DFT results

Q: What does BEEF-vdW give for Bi substituting for Al (6-fold site) in delta-Al3Ni2 (1 in 18)?
A: The substitution energy is 2.67 eV.

Q: What does HSE12 give for the point defect Se<sub>Te</sub> (site 2 of 3) in a sheet of Mo<sub>2</sub>STe<sub>3</sub> (sublattice concentration 1/18) (remark: doubtful)?
A: The electron affinity is 4.03 eV.